Calculated properties

When the ligand transfer F* + SiHCl(CH3)2 → Cl* + SiHF(CH3)2, which hands Cl to a top Si atom (originally bonded to 3 O and 1 F) on amorphous SiO$_{2}$ surface with an F coverage of 4.1 nm⁻² (1.45 nm² slab cell) is calculated with ωB97M-V//r2SCAN+rVV10 (remark: not checked against measurements; one patch of a glass that a learned potential made), the adsorption energy before reaction (negative if bound) is -0.51 eV, the energy of the separated products relative to the separated reactants is 0.16 eV, the reaction energy from the separated reactants to the adsorbed products, before desorption is -0.23 eV and the energy to desorb the gaseous product is 0.39 eV.

We ran r2SCAN+rVV10 on the reaction SbH3(g) → SbH2* + H* (dissociative adsorption) at two bonded surface atoms (bare Si and bare Si) on otherwise H-terminated Si(110) (in-plane supercell area 1.25 nm²) (remark: not checked against measurements) and found that its adsorption energy before reaction (negative if bound) is -0.53 eV and its reaction energy from separated reactants to product is -2.78 eV.